amorphous SiO2 surface with 1.4 free OH/nm², etch step (*O)3SiF + HF(g) + H2O(g) → (*O)2SiF2 + *OH + H2O(g) (HF breaking the Si-O back bond, with H2O as the proton's relay), Si site, starting coordination 1 F (1.58 Å) + 3 O (1.62, 1.64, 1.66 Å), rupture of the 1.66 Å bond, lateral cell area 1.45 nm² / rev-vdW-DF2//r2SCAN+rVV10 (remark: not checked against measurements; a lower adsorbed state, with the proton already passed, may exist; one patch of a glass that a learned potential made; one site of one small amorphous model; the surface is metastable, as it has a lower form) / co-adsorption energy of both molecules before reaction (negative if bound) -1.06 eV